First-principles data

With GGA-PBEsol, we obtain for the (11-20) surface of TiNbC2 in R-3m (4.6 Å thick) an average nearest-neighbor distance of 2.130 angstrom, a film thickness measured between the outermost atomic centers of 3.098 angstrom and a shortest nearest-neighbor distance of 2.068 angstrom.